First-principles data

cubic Ti6PdZn (F4132, No. 210) by r²SCAN+rVV10 -> shear modulus 54 GPa, tensile modulus 143 GPa
Ti2P3 (P63/mmc), (0001) surface, slab: large by the study of adsorption in BEEF-vdW (on RPBE's structures) -> standard deviation σ_BEEF of the binding energy of adsorbed CO 0.18 eV
Tb6NiBr10 (P-1) by hybrid DFT (HSE06) (remark: 4f levels left out) -> theoretical direct gap Eg^dir 0.89 eV, theoretical band gap with SOC 0.79 eV
monoclinic FeAl(AsO4)2 (C2/m, No. 12) by r²SCAN+U -> largest local moment 3.98 μB, volume magnetization μ0M 0.00 T, energy gain of the FM state over the most stable alternative spin configuration -5 meV per magnetic atom
NaCaTiNbO6 (R3) by DFT (PBEsol) -> density ρ 4.31 g/cm3, E_hull (compound itself excluded from the hull) 16 meV/atom
tetragonal LuPuO4 (I41/amd, No. 141) by hybrid DFT (HSE06) -> theoretical VBM–CBM gap 1.66 eV
orthorhombic silicon monoselenide (SiSe) (Cmcm, No. 63), (010) slab by r²SCAN+rVV10 -> ionisation energy 4.96 eV
CaInTe2 (P4/mmm) by r²SCAN+rVV10 -> average volume per atom 31.1 Å³/atom